Computed values

a-InGaZnO4 (cooling rate 270 K/ps), O atom (bonded to 3 In and 1 Zn; 3.22 Å from the defect) at an O vacancy (charge 0; the missing O was bonded to 1 In, 1 Ga and 2 Zn; nearest metals Ga at 1.5 Å, Zn at 1.8 Å, In at 2.3 Å, Zn at 2.6 Å and Ga at 3.4 Å) / r2SCAN meta-GGA (remark: such values missed their lab check; a learned potential made the glass; the structure isn't a minimum in HSE06; includes a lasting rearrangement of the glass) / quadrupole coupling C_Q of ¹⁷O: 3.19 MHz / field-gradient asymmetry η: 0.41